First-principles data

Cl on O's site in B-Nb2O5 (C2/c) (on the 8f site with 2 Nb neighbours at a mean 1.94 Å) was studied in HSE06, where its shortest Cl–Nb bond length, q = +1 equals 2.37 Å, its distance of the Cl atom from the lattice site, charge +1 equals 0.53 Å, its shortest Cl–Nb bond length, q = 0 equals 2.35 Å and its distance of the Cl atom from the lattice site, charge 0 equals 0.61 Å.